Computed values

Task: estimate the PET-OMat-S (machine-learned potential) result for ordered SnZnS₁.₅Se₀.₅ (P3m1).
Answer: E_f -0.49 eV atom⁻¹

Q: What does MACE-MPA-0 (machine-learned potential) give for Pb₆C₅Ge (P31m)?
A: The E_f is 1.26 eV atom⁻¹.

Task: estimate the DFT-PBE result for HfCr2Ta3N6 (Pmm2).
Answer: E_f -0.86 eV atom⁻¹

Q: What does DFT-PBE give for SrNbO₃ (P4/mbm)?
A: The E_f is -3.05 eV atom⁻¹.

Task: estimate the AM05 result for CuScO₂ (P4/mmm).
Answer: E_f -1.88 eV atom⁻¹

Task: estimate the PET-OMAD-S (machine-learned potential) result for LuScInN₃ (Imm2).
Answer: E_f -1.15 eV atom⁻¹

Q: What does PET-OMat-S (machine-learned potential) give for Mn₃Co₃In₂ (P4̄m2)?
A: The E_f is 0.16 eV atom⁻¹.

Task: estimate the DFT (LDA) result for ordered PbGe₀.₂₅Sn₀.₇₅ (P2).
Answer: E_f 0.20 eV atom⁻¹

Q: What does DFT-PBEsol give for AlSbP₂F₂ (P2/m)?
A: The E_f is -1.03 eV atom⁻¹.

Q: What does DFT (LDA) give for γ-NaFeO₂ (remark: doubtful: it includes the strain energy of another functional's geometry)?
A: The E_f is -1.64 eV atom⁻¹.
As measured, Na2Fe2O4 (phase not stated) has a formation enthalpy of -1330.5 kJ/mol (298 K).

Q: What does DFT-PBE give for Zr₃Mo₃Bi₂ (R32)?
A: The E_f is 0.06 eV atom⁻¹.

Task: estimate the DFT-PBE result for ordered SrZr₀.₅Ti₀.₅O₃ (P4/mmm).
Answer: E_f -3.20 eV atom⁻¹

Task: estimate the BLYP result for Hf₃Ge₃N₈ (R3) (remark: doubtful: it includes the strain energy of another functional's geometry).
Answer: E_f -0.74 eV atom⁻¹

Task: estimate the DFT (LDA) result for YN (P6₃/mmc) (remark: doubtful: it includes the strain energy of another functional's geometry).
Answer: E_f -1.97 eV atom⁻¹
In the lab, YN (Fm-3m) shows a formation enthalpy of -1.56 eV/atom (298 K).

Q: What does PET-MAD-S 1.6 (machine-learned potential) give for Y₂Mg₃Ag₅ (Amm2)?
A: The E_f is -0.08 eV atom⁻¹.

Q: What does DFT-PBE give for BaRuBi₂ (I4/mmm)?
A: The E_f is -0.28 eV atom⁻¹.

Task: estimate the PBE+U result for Ni₃AsF₁₂ (Im3̄m).
Answer: E_f -2.19 eV atom⁻¹

Task: estimate the optB86b-vdW result for MgZn₂O₃ (P3m1) (remark: doubtful: it includes the strain energy of another functional's geometry).
Answer: E_f -2.01 eV atom⁻¹

Q: What does DFT-PBE give for Tb₆PdNi₁₂Cd₄ (Im3̄m)?
A: The E_f is -0.37 eV atom⁻¹.

Q: What does PW91 give for ordered Na₀.₅Li₁.₅S (Fd3̄m) (remark: doubtful: it includes the strain energy of another functional's geometry)?
A: The E_f is -1.18 eV atom⁻¹.

Task: estimate the PET-MAD-S 1.6 (machine-learned potential) result for ZnSiN₂ (P3m1).
Answer: E_f -0.68 eV atom⁻¹

Q: What does DFT-r2SCAN give for tetragonal WO₃ (P4/nmm) (remark: doubtful: it includes the strain energy of another functional's geometry)?
A: The E_f is -2.26 eV atom⁻¹.
In the lab, WO3 (monoclinic, P21/c) shows a formation enthalpy of -842.7 kJ/mol (298 K).

Task: estimate the revTPSS result for Hf₃Zn (Pmm2) (remark: doubtful: it includes the strain energy of another functional's geometry).
Answer: E_f 0.03 eV atom⁻¹

Q: What does DFT (LDA) give for HfNbC₂ (P4/mmm)?
A: The E_f is -0.87 eV atom⁻¹.